Calculated properties

r2SCAN meta-GGA gives In substituting for Hf (In_Hf) in o-HfO2 (Pca21) (total magnetic moment 1 μB for q = -2 and 0 μB for q = -3) (remark: one charge is never the lowest (negative U); the same atoms are lower as another defect; one vibration describes it poorly; from an extrapolated curve; such values missed their lab check) a Huang Rhys factor (charge -3, from the geometry of charge -2) of 49.